DFT results

ordered ZrIn0.5Al0.5 (space group I-4m2, No. 119) was studied in DFT (r2SCAN), where its lattice constant a equals 4.168 Å, its lattice constant c equals 9.716 Å, its density equals 6.380 g/cm³, its mean distance to the nearest neighbour equals 2.947 Å and its shortest distance between two atoms equals 2.947 Å.
Within DFT (r2SCAN), P on the Fe site (P_Fe) in lithium lanthanum iron oxide (LiLa2FeO6) (space group R-3, No. 148) (1 in 4) (remark: not the ground state) is found to have a lattice constant a of 5.412 Å, a lattice constant c of 13.08 Å, a mean distance from the doped site to its 6 nearest neighbours of 1.722 Å and a change in volume per atom of -1.376 %.
Ni on the Pt site (Ni_Pt) (next to 10 Pt and 2 Sc) in Sc-Pt compound ScPt7 (space group Fm-3m, No. 225) (1 in 28) was studied in DFT (r2SCAN), where its lattice constant a equals 7.901 Å, its mean distance from the doped site to its 12 nearest neighbours equals 2.754 Å and its change in volume per atom equals -0.834 %.
Within DFT (r2SCAN), AlB3N4 (space group P-43m, No. 215) is found to have a lattice constant a of 3.823 Å.
Co4PdNi2 (space group Cm) was studied in DFT (r2SCAN), where its lattice constant a equals 4.389 Å, its lattice constant b equals 2.532 Å, its lattice constant c equals 14.47 Å, its density equals 9.540 g/cm³, its mean distance to the nearest neighbour equals 2.471 Å and its mean distance from Pd to its 12 nearest neighbours equals 2.598 Å.
Within DFT (r2SCAN), H on the O site (H_O) (site 3 of 9) in copper molybdenum oxide (Cu3Mo2O9) (space group P-1, No. 2) (1 in 18) is found to have a lattice constant a of 7.043 Å, a lattice constant b of 7.844 Å, a lattice constant c of 7.945 Å, a mean distance from the doped site to its 2 nearest neighbours of 1.722 Å and a change in volume per atom of -2.666 %.
Within DFT (r2SCAN), Ni on the Pt site (Ni_Pt) in platinum gallium germanide (Pt6Ga8Ge) (space group R-3, No. 148) (1 in 12) is found to have a lattice constant a of 7.326 Å, a lattice constant c of 15.76 Å, a mean distance from the doped site to its 11 nearest neighbours of 2.651 Å and a change in volume per atom of -1.354 %.
Within DFT (r2SCAN), Pd on the Ag site (Pd_Ag) (13-fold site) in Ag-Cu compound Ag2Cu (space group P4/nmm, No. 129) (1 in 16) is found to have a lattice constant a of 2.878 Å, a lattice constant c of 11.04 Å, a mean distance from the doped site to its 13 nearest neighbours of 2.821 Å and a change in volume per atom of -0.635 %.
Zr5TaZn4 (space group P4/mmm) was studied in DFT (r2SCAN), where its lattice constant a equals 3.325 Å, its lattice constant c equals 17.08 Å, its density equals 7.903 g/cm³, its mean distance to the nearest neighbour equals 2.896 Å and its shortest distance between two atoms equals 2.878 Å.
Within DFT (r2SCAN), Co on the Ni site (Co_Ni) in Hf-Ru-Ni-Zn compound HfRuNiZn (space group Pmmm, No. 47) (1 in 8) is found to have a lattice constant a of 3.349 Å, a lattice constant b of 4.097 Å, a lattice constant c of 4.153 Å, a mean distance from the doped site to its 12 nearest neighbours of 2.735 Å and a change in volume per atom of -0.175 %.
Within DFT (r2SCAN), Ca substituting for Rb in RbLaMo2O8 (space group P4/nnc) (1 in 4) is found to have a lattice constant a of 6.046 Å, a lattice constant c of 10.00 Å, a mean distance from the doped site to its 8 nearest neighbours of 2.519 Å and a change in volume per atom of -7.252 %.
AsNi5Se2 (space group Fmmm, No. 69) was studied in r2SCAN+D3(BJ), where its lattice constant a equals 5.125 Å, its lattice constant b equals 5.120 Å, its lattice constant c equals 17.38 Å, its density equals 7.665 g/cm³, its mean distance to the nearest neighbour equals 2.353 Å and its mean distance from Se to its 4 nearest neighbours equals 2.311 Å.
Within DFT (r2SCAN), Pd2Sn4Sb (space group R-3m) is found to have a lattice constant a of 4.528 Å and a lattice constant c of 28.55 Å.
Within DFT (PBEsol), the Ir-Co-Ni compound IrCo7Ni2 (space group C2/m, No. 12) is found to have a lattice constant a of 12.94 Å, a lattice constant b of 2.509 Å, a lattice constant c of 6.947 Å, a density of 11.04 g/cm³, a mean distance to the nearest neighbour of 2.439 Å and a β of the conventional cell of 105.5 °.
NbRuN (space group P4/nmm) was studied in DFT (r2SCAN), where its lattice constant a equals 3.020 Å, its lattice constant c equals 7.883 Å, its density equals 9.608 g/cm³, its mean distance to the nearest neighbour equals 2.102 Å and its mean distance from N to its 6 nearest neighbours equals 2.163 Å.
Au on the Ir site (Au_Ir) in Ti-Ir-Al compound TiIr2Al8 (space group Immm, No. 71) (1 in 6) was studied in DFT (r2SCAN), where its lattice constant a equals 3.970 Å, its lattice constant b equals 7.526 Å, its lattice constant c equals 11.39 Å, its mean distance from the doped site to its 10 nearest neighbours equals 2.709 Å and its change in volume per atom equals 0.843 %.
Within DFT (r2SCAN), the V-Cr compound V6Cr7 (space group R-3m, No. 166) is found to have a lattice constant a of 4.700 Å and a lattice constant c of 25.57 Å.
Li on the Nb site (Li_Nb) in Nb-Rh compound NbRh (space group P4/mmm, No. 123) (1 in 16) was studied in DFT (r2SCAN), where its lattice constant a equals 2.855 Å, its lattice constant c equals 3.800 Å, its mean distance from the doped site to its 12 nearest neighbours equals 2.765 Å and its change in volume per atom equals -0.922 %.
lanthanum lutetium scandium oxide (La2LuScO6) (space group P3m1, No. 156) was studied in hybrid DFT (HSE06), where its lattice constant a equals 3.726 Å, its lattice constant c equals 11.83 Å, its density equals 6.934 g/cm³, its mean distance to the nearest neighbour equals 2.233 Å and its shortest distance between two atoms equals 1.989 Å.
Mn on the Co site (Mn_Co) (site 7 of 7) in Fe-Co compound Fe5Co7 (space group P3m1, No. 156) (14.3% Mn) was studied in DFT (r2SCAN), where its lattice constant a equals 2.515 Å, its lattice constant c equals 25.42 Å, its mean distance from the doped site to its 12 nearest neighbours equals 2.583 Å and its change in volume per atom equals 2.522 %.
yttrium tantalum oxide (Y3TaO7) (space group P-1, No. 2) was studied in hybrid DFT (HSE06), where its lattice constant a equals 6.322 Å, its lattice constant b equals 6.438 Å and its lattice constant c equals 7.529 Å.
Si on the Ge site (Si_Ge) (3-fold site) in lanthanum platinum germanide (La2Pt2Ge3) (space group P21/m, No. 11) (1 in 12) was studied in DFT (r2SCAN), where its lattice constant a equals 4.423 Å, its lattice constant b equals 7.114 Å, its lattice constant c equals 9.600 Å, its mean distance from the doped site to its 3 nearest neighbours equals 2.467 Å and its change in volume per atom equals -0.361 %.
Within DFT (r2SCAN), Si on the As site (Si_As) in AsCu3S4 (space group P-43m, No. 215) (1 in 4) is found to have a lattice constant a of 5.234 Å, a mean distance from the doped site to its 4 nearest neighbours of 2.162 Å and a change in volume per atom of -1.268 %.
Within DFT (r2SCAN), Cu on the Ga site (Cu_Ga) in Y-Rh-In-Ga compound YRhInGa4 (space group P4/mmm, No. 123) (1 in 16) is found to have a lattice constant a of 4.390 Å, a lattice constant c of 6.826 Å, a mean distance from the doped site to its 3 nearest neighbours of 2.648 Å and a change in volume per atom of -0.412 %.
Mn2Fe4CoNi5 (space group Pmm2) was studied in DFT (PBEsol), where its lattice constant a equals 2.449 Å, its lattice constant b equals 3.516 Å, its lattice constant c equals 14.73 Å, its density equals 8.978 g/cm³, its mean distance to the nearest neighbour equals 2.429 Å and its mean distance from Ni to its 12 nearest neighbours equals 2.466 Å.
Within DFT (r2SCAN), W on the vanadium site (W_V) (site 3 of 3) in CSi6V10 (space group P-31m, No. 162) (1 in 20) is found to have a lattice constant a of 7.112 Å, a lattice constant c of 4.796 Å, a mean distance from the doped site to its nearest neighbour of 2.117 Å and a change in volume per atom of 0.429 %.
Ge on the Sn site (Ge_Sn) (next to 3 S and 3 Te) in ordered SnS1.5Te0.5 (space group P3m1, No. 156) (1 in 8) was studied in r2SCAN+D3(BJ), where its lattice constant a equals 3.724 Å, its lattice constant c equals 12.40 Å, its mean distance from the doped site to its 6 nearest neighbours equals 2.669 Å and its change in volume per atom equals -1.446 %.
the Sr-Mg-Au-Ga compound SrMgAu2Ga2 (space group P-3m1, No. 164) was studied in DFT (r2SCAN), where its lattice constant a equals 4.451 Å, its lattice constant c equals 7.495 Å, its density equals 8.332 g/cm³, its mean distance to the nearest neighbour equals 2.772 Å and its shortest distance between two atoms equals 2.571 Å.
Within DFT (r2SCAN), Ni on the Zn site (Ni_Zn) in hexagonal zinc metatitanate (1 in 8) is found to have a lattice constant a of 5.066 Å, a lattice constant c of 13.85 Å, a mean distance from the doped site to its 6 nearest neighbours of 2.080 Å and a change in volume per atom of -0.365 %.
nickel germanide (NiGe4) (space group P4/nbm, No. 125) was studied in DFT (PBEsol), where its lattice constant a equals 5.608 Å, its lattice constant c equals 5.208 Å, its density equals 7.082 g/cm³, its mean distance to the nearest neighbour equals 2.460 Å and its shortest distance between two atoms equals 2.460 Å.
lead hafnium zirconium oxide (Pb3HfZr2O9) (space group P3m1, No. 156) was studied in DFT (r2SCAN), where its lattice constant a equals 5.885 Å and its lattice constant c equals 7.313 Å.
Within DFT (r2SCAN), Cd on the Pd site (Cd_Pd) in Ba-Sr-Pd compound Ba2SrPd (space group Immm, No. 71) (11.1% Cd) is found to have a lattice constant a of 4.672 Å, a lattice constant b of 6.210 Å, a lattice constant c of 13.78 Å, a mean distance from the doped site to its 6 nearest neighbours of 3.328 Å and a change in volume per atom of 2.118 %.